Calculated properties

When Ni$_{4}$CoFe$_{5}$ (P4/mmm) is calculated with r²SCAN, the density of states within about 0.4 eV of the Fermi energy is 0.641 states/eV per atom, the degree of spin polarisation around E$_{F}$ is -60.72 % and the largest atomic spin magnetic moment is 2.864 μB.
When the neutral Ge vacancy (site 4 of 4) in ordered Sn$_{0.3}$Ge$_{0.7}$ (I$\bar{4}$m2) (30-atom cell) is calculated with r²SCAN, the density of states within about 0.4 eV of the Fermi energy is 0.185 states/eV per atom.
When La2Pd6Sn (P-3) is calculated with HSE06 (remark: doubtful: the average over energy may be far from the value at the Fermi level itself, and can even change the other way), the density of states within about 0.4 eV of the Fermi energy is 0.457 states/eV per atom.
We ran HSE06 on the neutral Ge vacancy in Pt$_{2}$Ge (I4/mmm) (24-atom cell) and found that its density of states within about 0.4 eV of the Fermi energy is 0.289 states/eV per atom.